Calculated properties

HSE run on AlPS4, sheet finished: EA = 3.67 eV
GGA-PBEsol run on PtSe2, sheet finished: EA = 4.37 eV
HSE run on HfZrTiSe6 (hafnium zirconium titanium selenide), sheet (remark: doubtful: the step to a band edge, which was taken from another method's bands, may not hold here) finished: EA = 4.98 eV
HSE03 run on HfS2, sheet finished: EA = 4.96 eV
GGA-PBE run on MoTe2, sheet finished: EA = 3.79 eV
HSE run on CdSc2Se4, sheet finished: EA = 3.75 eV
rev-vdW-DF2 run on SnGeBi4Te8, sheet, +3% in-plane uniaxial strain perpendicular to the shortest lattice vector, other dimensions fixed finished: EA = 4.60 eV
rev-vdW-DF2 run on WMoS4 (tungsten molybdenum sulfide), sheet finished: EA = 4.25 eV